At the r²SCAN+rVV10 level, the 2D heterostructure MoxW1−xTe2 (x = 0.25)/MoSeS shows an interface binding energy of 17.74 meV Å⁻², a d_interlayer of 3.611 Å and an interface dipole of -0.158 eV.
At the r²SCAN with HSE06 band edges level, the interface between V and Ga2AsP (110) (remark: this method failed a lab check: a barrier's change between two contacts on one III–V crystal; this method failed a lab check: a barrier's change between two nitrides or other such compounds on Si or Ge) shows a Schottky barrier height for electrons of 1.03 eV and a Schottky barrier height for holes of 0.78 eV.
According to DFT (r2SCAN), the crystalline ScVN2–HfO2 interface (remark: a learned potential made the glass) has a vacuum work function of the electrode cleaved from the insulator of 2.682 eV and an unrelaxed W_ad of 1.961 J/m².
At the r²SCAN+rVV10 level, Pd(001) on Sc2O3(110) (bixbyite structure) shows a vertical distance across the interface of 2.00 Å.
According to r²SCAN+rVV10, orthorhombic Ca2Ge (001) on top of monoclinic ScTaO4 (010) has an ideal work of separation (W_sep) of 1.10 J/m², a minimum interfacial distance of 2.37 Å and an interface dipole of -0.30 eV.
According to r²SCAN+rVV10 with HSE06 band edges, the hexagonal HfB2 (11-20)/rhombohedral NaInS2 (10-14) contact (remark: this method failed a lab check: a barrier's change between two metals on one substrate) has a Schottky barrier height for electrons of 0.32 eV and a Schottky barrier height for holes of 2.49 eV.
At the r²SCAN+rVV10 level, tetragonal MoSi2 (001) on top of vacancy-ordered double perovskite Cs2ZrCl6 (100) shows a minimum interfacial distance of 2.94 Å and an interface dipole of 0.90 eV.
According to r²SCAN+rVV10, cubic CoSi2 (111) on top of rhombohedral RbLuSe2 (10-14) has a minimum interfacial distance of 2.49 Å and an interface dipole of 1.82 eV.
At the r²SCAN+rVV10 level, F-43m GaAs(100) on I4/mmm Ba3In2O6(001) shows an ideal work of separation (W_sep) of 1.00 J/m², a minimum interfacial distance of 1.90 Å and an interface dipole of 2.15 eV.
At the dielectric-dependent PBE0 level, Dy0.9Hf0.1O1.55/GaP (remark: a learned potential made the glass; this method failed its lab check; 4f levels left out) shows a computed energy gap of the insulator of 5.530 eV.
At the r²SCAN+rVV10 level, cubic YIr2 (110) on top of chalcopyrite-type ZnSnSb2 (110) (remark: this method failed a lab check: work of separation) shows an ideal work of separation (W_sep) of 2.64 J/m².
According to r²SCAN+rVV10, C2/m Ga2O3(100) on P42/mnm MnO2(110) has an ideal work of separation (W_sep) of 0.64 J/m², a minimum interfacial distance of 2.04 Å and an interface dipole of -0.06 eV.